Simulation summary

r²SCAN run on InGaZnO4 in the amorphous phase, O atom (bonded to 2 In, 1 Ga and 1 Zn; 3.54 Å from the defect) at interstitial H (charge -1; as a hydroxyl; nearest metals Zn at 2.5 Å, Zn at 2.5 Å, Ga at 2.7 Å, In at 2.9 Å and Ga at 3.0 Å) (remark: such values missed their lab check; a learned potential made the glass; it may ionize in a larger cell; metals trap two of the electrons, and in HSE06 such forms are almost never as stable as charge +1) finished: ¹⁷O quadrupolar coupling constant C_Q = 1.60 MHz, asymmetry parameter of the nuclear quadrupole interaction = 0.55
r²SCAN + T-matrix and Boltzmann transport run on baddeleyite-type HfO2, C_O center, C relaxed away from the three-coordinate oxygen site, resembling a vacancy–interstitial complex, +4 charge state, 1×10²⁰ defects per cm³, electron–phonon scattering not included, orientationally averaged (remark: this method missed its lab check on dopants that give free carriers; the defect's scattering is probably a little low; the host's anharmonic force constants fit less well than usual) finished: lattice thermal conductivity at 300 K with defect scattering from force-constant changes only = 8.99 W/m-K
transition-state theory on HSE06-D3(BJ)//r²SCAN+rVV10 run on methylated amorphous SiO2 (a model of SiOCH), with 2.8 Si-CH3 and 1.4 OH per nm², reaction O-H* + Ru(C6H6)(chd) → O-Ru(C6H6)(chd·H)* (Ru(C6H6)(chd) = (benzene)(1,3-cyclohexadiene)ruthenium) at a full inhibitor layer of bis(dimethylamino)dimethylsilane (bound by SiMe2(NMe2)2 + H* → SiC4H12N* + C2H7N; 0.7 per nm²), 1.45 nm² cell, gas at 10 Pa (remark: not checked against measurements; a spectator ligand has slipped on or left its metal; one patch of a glass that a learned potential made; the slab may have a lower form; with estimated vibrations) finished: Arrhenius activation energy for reaction from the adsorbed state (250 °C) = 2.26 eV, log10(k/s⁻¹) from the adsorbed state at 250 °C = -10.2, log10 of the reverse rate constant in s⁻¹ at 250 °C = -1.9, log10 of the reactive sticking probability at 250 °C = -21.8
r²SCAN run on interstitial metal atom, Sn, in organosilicate low-k dielectric (SiCOH) with [CH3]/[Si] = 2/3, charge state +2, ground-state site in each structural model, averaged over models (remark: this method missed its lab check; the glass is a bond-switching model) finished: NN distance around Sn = 2.30 Å
DD-RSH-CAM run on rocksalt MgO, Ti_i center (remark: a lower state may be missing; the guest may have taken a host atom's site; a further charge may be stable; this method missed its lab check) finished: maximum stable charge state = 4 e
r²SCAN ΔSCF on r²SCAN+rVV10 geometries run on bare RuAl(110), surface Ru atom (bonded to H, 6 Al and 4 Ru, and to 2 C of the adsorbate; 0.2 Å above the adsorbate-free surface's top heavy atom) beside intact adsorbed acetylacetone (enol), coverage 1.00 per nm² (remark: its lab check passed, but had no case like this; its calibration, in a metal, may not carry over) finished: Ru 3d5/2 binding energy (referenced to the Fermi level, calibrated to one measured line) = 278.91 eV
rev-vdW-DF2 run on reaction Ru(EtCp)(dmpd)* → Ru(EtCp)* + dmpd* on Ru(0001) precovered with 0.6 (EtCp) per nm², 1.59 nm² cell, dmpd: 2,4-dimethylpentadienyl (remark: this method missed its lab check on clean surfaces' barriers; only an estimate, as no saddle converged) finished: activation energy from the adsorbed reactant = 0.87 eV
r²SCAN+rVV10 run on freestanding ZrO2 membrane with (110) faces and 8 cation layers, derived from the monoclinic P21/c polymorph, 2 F in place of one O, substitution density 2 per 39 Å² on each surface (remark: not checked against measurements; the k-mesh can miss a band edge) finished: average ionization potential of the two surfaces = 9.70 eV, electron affinity χ (two-surface average) = 5.33 eV, calculated bandgap energy (counting any surface states) = 4.4 eV
r²SCAN ΔSCF on r²SCAN+rVV10 geometries run on hydroxylated wurtzite ZnO(0001) with a bridging OH density of 5.6 × 10¹⁴ cm⁻², Zn atom (in HOZn; bonded to O, and to 2 O of the surface) of the adsorbed product of the step O-ZnEt* + H2O → O-Zn(OH)* + C2H6 (earlier: ZnEt2 binds at O-H and loses Et as C2H6), surface coverage 0.92 nm⁻² (remark: not checked against measurements; the slab has an unscreened polarization field; the product may have lower forms) finished: core-level Zn 2p3/2 binding-energy shift (relative to Zn bonded to 2 C in gaseous ZnEt2) = -3.37 eV, initial-state part of the Zn 2p3/2 shift (relative to Zn bonded to 2 C in gaseous ZnEt2) = -2.44 eV, final-state (screening) part of the Zn 2p3/2 shift (relative to Zn bonded to 2 C in gaseous ZnEt2) = -0.93 eV
transition-state theory on r²SCAN+rVV10 with RPBE's prefactor run on a single Pt adatom on Co(0001) (remark: this method missed its lab check on barriers) finished: single-path hopping rate in the most favourable direction at 25 °C = 4.7e+10 s⁻¹
PBE0-D3(BJ)//ωB97X-D3(BJ) run on gaseous WCl5(NCO), name: pentachloro(isocyanato)tungsten (remark: not checked against measurements) finished: vertical ionization potential = 10.66 eV, adiabatic ionization energy (AIE) = 9.91 eV, vertical electron affinity = 3.80 eV, adiabatic electron affinity (EA_a) = 4.01 eV, vertical detachment energy of the anion = 4.17 eV
PBE0-D3(BJ)/SMD//B3LYP-D4 run on water-induced splitting of the Si–N linkage of Si(NHSiH3)(NH2)2-NH2 (a molecular model of silicon nitride) in aqueous media, alt. to lowest path found, associative mechanism, pure H₂O, 3 additional explicit H₂O (remark: this method missed its lab check; ωB97M-V's Si-N barriers are far below those from measured etch rates) finished: Gibbs free energy barrier at 25 °C (largest rise from the reactants or any preceding minimum) = 72.5 kJ mol⁻¹
r²SCAN+rVV10//rev-vdW-DF2 run on the reaction Ni(Me-amd)* → Ni* + Me-amd* on Al/Ni-terminated NiAl(110) precovered with 4.3 CN per nm², 0.94 nm² cell, Me-amd: N,N'-dimethylacetamidinate (remark: the same calculation in rev-vdW-DF2 missed its lab check on clean surfaces' barriers; the surface itself rearranges; the saddle has no imaginary mode on a rigid slab; the layer rearranges into a higher form than its reference, and a lower one may exist; the search may have missed a lower arrangement of the layer) finished: activation energy from the adsorbed reactant = 0.21 eV
r²SCAN with HSE06 band edges run on GeSi3 in P-4m2, Pb on Si's site, an ordered alloy, on the 2g site with 2 Si + 2 Ge neighbours at a mean 2.38 Å, with the pure elements as reservoirs (remark: not checked against measurements) finished: formation energy for E_F in the middle of the band gap = 1.18 eV, lowest-formation-energy charge state at midgap = 0.00 e
r²SCAN run on Ga-doped monoclinic ZrO2 (P21/c) with Ga on 6.25% of cation sites and charge-compensating vacancies on 1.56% of O sites, ε_xx = ε_yy = +2% referred to the polar phase's (001) plane, this phase's own lowest-energy orientation, one SQS realization, Zr30Ga2O63 (remark: not checked against measurements) finished: one third of the trace of the static dielectric tensor at fixed strain = 19.8, low-frequency clamped dielectric constant normal to the film, long and twofold axes in-plane = 22.1, average high-frequency dielectric constant ε_∞ = 4.76, minimum principal static dielectric constant (clamped, constant strain) = 16.8, intermediate principal clamped static permittivity ε^S = 20.1, largest principal static ε_r at constant strain = 22.4
RPBE//r²SCAN+rVV10 run on Si(100) 2×1 with both atoms of every dimer bearing one Cl, etch step (*Ge)2SiCl2 → the surface without it + SiCl2(g) (SiCl2 leaving; once the site has reacted with 1 Cl2; Ge in place of three of the site's Si neighbours), 1.18 nm² slab cell (remark: r2SCAN+rVV10 missed its lab check on desorption; includes the strain of a crowded layer) finished: reaction energy with the separated products as the final state = -0.67 eV, product desorption energy = -0.24 eV